First-principles data

At the binary-encounter-Bethe (BEB) theory on G0W0 levels//ωB97X-D3(BJ) level, gaseous YMe2 (name: dimethylyttrium) (remark: not checked against measurements) shows a maximum of the total ionization cross section σ_ion(E) for electron collisions of 13.4 Å² and an electron energy at which the ionization cross section peaks of 60 eV. According to binary-encounter-Bethe (BEB) theory on G0W0 levels//ωB97X-D3(BJ), gaseous TeO2F (name: fluorodioxotellurium) (remark: this method missed its lab check) has a maximum of the total ionization cross section σ_ion(E) for electron collisions of 8.20 Å². According to binary-encounter-Bethe (BEB) theory on G0W0 levels//ωB97X-D3(BJ), gaseous ZrMe(OMe) (name: methoxo(methyl)zirconium) (remark: not checked against measurements; a ground state's spin is unsure) has a maximum of the total ionization cross section σ_ion(E) for electron collisions of 14.9 Å² and an electron energy at which the ionization cross section peaks of 67 eV. According to binary-encounter-Bethe (BEB) theory on G0W0 levels//ωB97X-D3(BJ), gaseous GeHEt (name: ethylhydridogermanium) (remark: this method missed its lab check) has a maximum of the total ionization cross section σ_ion(E) for electron collisions of 10.8 Å². According to binary-encounter-Bethe (BEB) theory on Hartree-Fock orbitals with an ωB97M-V threshold, gaseous SiF(NH2)3 (name: triaminofluorosilane) (remark: this method missed its lab check) has a maximum of the total ionization cross section σ_ion(E) for electron collisions of 10.8 Å². At the binary-encounter-Bethe (BEB) theory on G0W0 levels//ωB97X-D3(BJ) level, gaseous B(vinyl)3 (name: trivinylborane) (remark: this method missed its lab check) shows a maximum of the total ionization cross section σ_ion(E) for electron collisions of 17.9 Å². At the binary-encounter-Bethe (BEB) theory on G0W0 levels//ωB97X-D3(BJ) level, gaseous Si(NMe2)(OEt) (name: (dimethylamido)(ethoxo)silicon) (remark: this method missed its lab check) shows a maximum of the total ionization cross section σ_ion(E) for electron collisions of 19.6 Å². According to binary-encounter-Bethe (BEB) theory on Hartree-Fock orbitals with an ωB97M-V threshold, gaseous GeH2MeCl (name: chloro(methyl)germane) (remark: this method missed its lab check) has a maximum of the total ionization cross section σ_ion(E) for electron collisions of 10.1 Å². At the binary-encounter-Bethe (BEB) theory on G0W0 levels//ωB97X-D3(BJ) level, gaseous Ti(OMe)4 (name: tetramethoxotitanium) (remark: not checked against measurements) shows a maximum of the total ionization cross section σ_ion(E) for electron collisions of 23.5 Å² and an electron energy at which the ionization cross section peaks of 82 eV. At the binary-encounter-Bethe (BEB) theory on Hartree-Fock orbitals with an ωB97M-V threshold level, gaseous Sn(iPr)(NMe2) (name: (dimethylamido)(isopropyl)tin) (remark: this method missed its lab check) shows a maximum of the total ionization cross section σ_ion(E) for electron collisions of 20.4 Å². According to binary-encounter-Bethe (BEB) theory on G0W0 levels//ωB97X-D3(BJ), gaseous Ta(NtBu)(NEtMe)3 (name: (tert-butylimido)tris(ethylmethylamido)tantalum (TBTEMT)) (remark: not checked against measurements) has a maximum of the total ionization cross section σ_ion(E) for electron collisions of 55.8 Å² and an electron energy at which the ionization cross section peaks of 72 eV. At the binary-encounter-Bethe (BEB) theory on G0W0 levels//ωB97X-D3(BJ) level, gaseous YEt2(NH2) (name: amidodiethylyttrium) (remark: not checked against measurements) shows a maximum of the total ionization cross section σ_ion(E) for electron collisions of 21.3 Å² and an electron energy at which the ionization cross section peaks of 68 eV. According to binary-encounter-Bethe (BEB) theory on Hartree-Fock orbitals with an ωB97M-V threshold, gaseous Zr(GeH3)(NMe2)3 (name: tris(dimethylamido)(germyl)zirconium) (remark: not checked against measurements) has a maximum of the total ionization cross section σ_ion(E) for electron collisions of 31.8 Å² and an electron energy at which the ionization cross section peaks of 72 eV. At the binary-encounter-Bethe (BEB) theory on G0W0 levels//ωB97X-D3(BJ) level, gaseous ZrOBr (name: bromooxozirconium) (remark: not checked against measurements) shows a maximum of the total ionization cross section σ_ion(E) for electron collisions of 11.5 Å² and an electron energy at which the ionization cross section peaks of 66 eV. At the binary-encounter-Bethe (BEB) theory on Hartree-Fock orbitals with an ωB97M-V threshold level, gaseous SnMe3F (name: fluorotrimethyltin) (remark: this method missed its lab check) shows a maximum of the total ionization cross section σ_ion(E) for electron collisions of 13.1 Å². According to binary-encounter-Bethe (BEB) theory on G0W0 levels//ωB97X-D3(BJ), gaseous Hf(NMe2)4 (name: tetrakis(dimethylamido)hafnium (TDMAH)) (remark: not checked against measurements) has a maximum of the total ionization cross section σ_ion(E) for electron collisions of 40.8 Å² and an electron energy at which the ionization cross section peaks of 72 eV.